First-principles data

Task: estimate the GGA-PBEsol result for GaN [P63mc] (WZ, (11-22)[-1-123] shear loading, other σij = 0) (remark: the same calculation in r2SCAN missed its lab check).
Answer: theoretical shear strength at the first true-stress peak 19.6 GPa

Q: What does r2SCAN+rVV10 give for one CO molecule in a-SiO2 (normal density, bond-switching model) (bottleneck geometry for a single cell: centre to nearest atom of the empty glass 2.01 Å, ring composition 8 Si and 8 O, shortest guest–glass separation C···O 2.48 Å) (remark: the glass is a bond-switching model)?
A: The jump length across the barrier is 6.1 Å, the maximum host-atom displacement between the endpoints of the migration step is 0.1 Å, the barrier height of that single hop above the higher of its two minima, at coarser numerical settings is 1.20 eV and the migration energy Em for that individual jump from its deeper side, computed with coarser settings is 1.23 eV.

Task: estimate the GGA-PBEsol result for wurtzite Al0.75Sc0.25N with charge-compensating vacancies on 4.17% of cation sites and 4.17% of N sites (0 GPa, one Al34Sc12N46 quasirandom supercell, lowest of the unconstrained ferroelectric switching paths found, 48 formula units) (remark: not checked against measurements).
Answer: polarization switching barrier 50.8 meV per formula unit

Q: What does r2SCAN-D4//ωB97X-D3(BJ) give for the gas-phase dissociative ionization e⁻ + MoO2Cl(NMe2) → MoO2(NMe2) + Cl⁺ + 2 e⁻ (remark: not checked against measurements)?
A: The 0 K thermochemical threshold energy is 17.51 eV.

Q: What does ωB97M-V//ωB97X-D3(BJ) give for the gas-phase reaction e + Pd(O2CH) → Pd⁺ + O2CH + 2e (remark: not checked against measurements)?
A: The 0 K thermochemical threshold energy is 11.17 eV.

Q: What does r2SCAN+rVV10 give for the reaction Si(nPr)(OMe)3 → C6H15O3Si* + H* (by C-H scission; Si(nPr)(OMe)3 = trimethoxy(propyl)silane) on bare Pt(111) (1.07 nm² cell) (remark: this method missed its lab check on barriers; its electronic state is in doubt)?
A: The activation energy from the adsorbed state is 0.74 eV and the transition-state level, with the zero of energy at the separated reactants is -0.75 eV.

Q: What does rev-vdW-DF2//r2SCAN+rVV10 give for the reaction MoCp2H2 → MoH(C5H5)2* + H* (MoCp2H2 = bis(cyclopentadienyl)dihydridomolybdenum) at a full inhibitor layer of butanethiol (bound by BuSH → C4H9S* + ½ H2; 5.9 per nm²), less one molecule per cell, on bare Mo(110) (1.54 nm² cell) (remark: not checked against measurements; from a constrained structure, not a true saddle; the inhibitors move aside, over an unknown barrier; the top may be a constrained point on the way into the layer)?
A: The transition-state level, with the zero of energy at the separated reactants is 0.94 eV and the shift of the transition-state energy by the inhibitor, inhibited less uninhibited surface, each at its best site is 3.85 eV.

Q: What does rev-vdW-DF2 give for subsurface interstitial H under the Al-terminated γ-TiAl(110) surface (indices of the four-atom cell, 1.5 H atoms/nm², most stable site 2.15 to 4.3 Å deep) (remark: this method missed its lab check on pure metals)?
A: The hydrogen absorption energy E_abs referenced to gas-phase 1/2 H2 (negative values are exothermic) is 0.24 eV and the relative energy (on-surface hydrogen taken as zero) is 0.78 eV.

Task: estimate the r2SCAN+rVV10 result for the reaction SiH2Cl2(g) → SiHCl2* + H* (dissociative adsorption) at the two atoms of one dimer (bare Si and bare Si) on clean strained Si(001)-(2×1), ε∥ = +1.5% (lateral cell area of 2.44 nm²) (remark: not checked against measurements).
Answer: pre-reaction adsorption energy, negative when bound -0.40 eV and reaction energy from separated reactants to product -2.42 eV

Q: What does HSE06 on r2SCAN geometries give for a Zn atom (bonded to 5 O at 1.98 to 2.21 Å) in a-InGaZnO (In:Ga:Zn = 2:1:3) (quenched sample no. 2, free of defects) (remark: such values missed their lab check; a learned potential made the glass)?
A: The ⁶⁷Zn quadrupolar coupling constant C_Q is 13.3 MHz.

Task: estimate the transition-state theory on HSE06-D3(BJ)//r2SCAN+rVV10 with a ωB97M-V cluster correction result for the reaction SiH3CH3(g) → SiH2CH3* + H* (dissociative adsorption) at two bonded surface atoms (bare Ge and bare Ge) on Ge(110) with H termination away from the reaction site (lateral cell area of 1.36 nm²) (remark: r2SCAN+rVV10 missed its lab check on barriers).
Answer: log10(rate/s⁻¹) per free site from the gas at 1 Torr, 300 °C -2.2, log10(rate/s⁻¹) per free site from the gas at 1 Torr, 400 °C -1.6, log10(rate/s⁻¹) per free site from the gas at 1 Torr, 500 °C -1.1, log10(k/s⁻¹) from the adsorbed state at 300 °C 4.4, log10(k/s⁻¹) from the adsorbed state at 400 °C 5.5 and log10(k/s⁻¹) from the adsorbed state at 500 °C 6.4

Task: estimate the optB88-vdW//rev-vdW-DF2 result for O2 on Si-terminated NbSi2(10-12) (remark: the same calculation in rev-vdW-DF2 missed its lab check; some starts fell apart, so it may be short-lived).
Answer: adsorbate binding energy (negative = attractive) -2.72 eV and formation energy w.r.t. H2O(g) + H2(g) 2.05 eV